Computed values

Y4Mg3Ni (space group P4/mmm) / r²SCAN / number of 4d electrons per yttrium atom in filled states 2.4 / band center ε_4d − EF of occupied Y states -1.36 eV / number of 3d electrons per nickel atom in filled states 8.9 / band center ε_3d − EF of occupied Ni states -1.73 eV
tetragonal K₂TlZn₂F₇ (space group I4/mmm, tetragonal) / r²SCAN / number of 3d electrons per zinc atom in filled states 10 / DOS-weighted average of E − E_VBM over occupied Zn 3d states -3.72 eV / number of 2p electrons per fluorine atom in filled states 5.8 / DOS-weighted average of E − E_VBM over occupied F 2p states -2.89 eV
orthorhombic ZnSnN₂ (space group Pna2₁, orthorhombic) / r²SCAN / number of 2p electrons per nitrogen atom in filled states 4.5 / DOS-weighted average of E − E_VBM over occupied N 2p states -2.94 eV
orthorhombic Ti₅Au₂Si₂ (space group Cmce, orthorhombic) / r²SCAN / number of 3d electrons per titanium atom in filled states 3.0 / band center ε_3d − EF of occupied Ti states -1.71 eV / number of 5d electrons per gold atom in filled states 9.5 / band center ε_5d − EF of occupied Au states -5.22 eV / number of 3p electrons per silicon atom in filled states 3.2 / band center ε_3p − EF of occupied Si states -3.43 eV
monoclinic K₂Ca₃Si₃O₁₀ (space group C2/c, monoclinic) / r²SCAN / number of 3p electrons per potassium atom in filled states 6.0 / DOS-weighted average of E − E_VBM over occupied K 3p states -11.50 eV / number of 3p electrons per silicon atom in filled states 0.9 / DOS-weighted average of E − E_VBM over occupied Si 3p states -3.70 eV / number of 2p electrons per oxygen atom in filled states 5.3 / DOS-weighted average of E − E_VBM over occupied O 2p states -1.98 eV
trigonal Ti₃Pd₄Sn₂ (space group P3̄m1, trigonal) / r²SCAN / number of 3d electrons per titanium atom in filled states 2.8 / band center ε_3d − EF of occupied Ti states -1.94 eV / number of 4d electrons per palladium atom in filled states 9.3 / band center ε_4d − EF of occupied Pd states -3.66 eV / number of 5s electrons per tin atom in filled states 1.3 / band center ε_5s − EF of occupied Sn states -8.45 eV
monoclinic Cs₃HgF₆ (space group P2₁/c, monoclinic) / r²SCAN / number of 5p electrons per cesium atom in filled states 5.9 / DOS-weighted average of E − E_VBM over occupied Cs 5p states -5.90 eV / number of 5d electrons per mercury atom in filled states 9.5 / DOS-weighted average of E − E_VBM over occupied Hg 5d states -5.11 eV / number of 2p electrons per fluorine atom in filled states 5.7 / DOS-weighted average of E − E_VBM over occupied F 2p states -2.14 eV
monoclinic La₆PtCl₁₁ (space group C2/m, monoclinic) / r2SCAN+rVV10 / number of 5d electrons per lanthanum atom in filled states 1.7 / DOS-weighted average of E − E_VBM over occupied La 5d states -3.92 eV / number of 4f electrons per lanthanum atom in filled states 0.2 / DOS-weighted average of E − E_VBM over occupied La 4f states -3.65 eV / number of 5d electrons per platinum atom in filled states 8.6 / DOS-weighted average of E − E_VBM over occupied Pt 5d states -3.98 eV
orthorhombic V₆FeRu (space group Cmmm, orthorhombic) / r²SCAN / number of 3d electrons per vanadium atom in filled states 4.0 / band center ε_3d − EF of occupied V states -1.74 eV / number of 3d electrons per iron atom in filled states 6.8 / band center ε_3d − EF of occupied Fe states -2.30 eV / number of 4d electrons per ruthenium atom in filled states 7.3 / band center ε_4d − EF of occupied Ru states -3.40 eV
monoclinic TlIn₂CrBr₆ (space group P2₁/c, monoclinic) / r2SCAN+U+rVV10 / number of 6s electrons per thallium atom in filled states 1.9 / DOS-weighted average of E − E_VBM over occupied Tl 6s states -4.35 eV / number of 6p electrons per thallium atom in filled states 0.9 / number of 5s electrons per indium atom in filled states 1.9 / DOS-weighted average of E − E_VBM over occupied In 5s states -2.38 eV / number of 5p electrons per indium atom in filled states 0.9
rhombohedral K₄NpPu₃S₈ (space group R3̄m, rhombohedral) / r2SCAN+rVV10 / number of 5f electrons per plutonium atom in filled states 5.3 / DOS-weighted average of E − E_VBM over occupied Pu 5f states -0.80 eV / number of 3p electrons per sulfur atom in filled states 4.7 / DOS-weighted average of E − E_VBM over occupied S 3p states -3.03 eV
rhombohedral BP (space group R3̄m, rhombohedral) / r²SCAN / number of 2p electrons per boron atom in filled states 2.7 / DOS-weighted average of E − E_VBM over occupied B 2p states -5.20 eV / number of 3p electrons per phosphorus atom in filled states 3.2 / DOS-weighted average of E − E_VBM over occupied P 3p states -5.47 eV
cubic SrLaAgGe (space group F4̄3m, cubic) / r²SCAN / number of 4s electrons per germanium atom in filled states 1.6 / band center ε_4s − EF of occupied Ge states -8.14 eV / number of 4p electrons per germanium atom in filled states 3.5 / band center ε_4p − EF of occupied Ge states -1.78 eV
VFe2Rh3 (space group Cmmm) / r²SCAN / number of 3d electrons per vanadium atom in filled states 3.7 / band center ε_3d − EF of occupied V states -2.38 eV / number of 3d electrons per iron atom in filled states 6.5 / band center ε_3d − EF of occupied Fe states -3.60 eV / number of 4d electrons per rhodium atom in filled states 8.4 / band center ε_4d − EF of occupied Rh states -3.04 eV
monoclinic CaLaMgTaO₆ (space group Pc, monoclinic) / r²SCAN / number of 5d electrons per lanthanum atom in filled states 1.2 / DOS-weighted average of E − E_VBM over occupied La 5d states -2.32 eV / number of 4f electrons per lanthanum atom in filled states 0.2 / DOS-weighted average of E − E_VBM over occupied La 4f states -1.29 eV / number of 5d electrons per tantalum atom in filled states 2.3 / DOS-weighted average of E − E_VBM over occupied Ta 5d states -3.18 eV
double perovskite La₂MgGeO₆ / r²SCAN / number of 4p electrons per germanium atom in filled states 0.9 / DOS-weighted average of E − E_VBM over occupied Ge 4p states -4.16 eV / number of 2p electrons per oxygen atom in filled states 5.0 / DOS-weighted average of E − E_VBM over occupied O 2p states -1.87 eV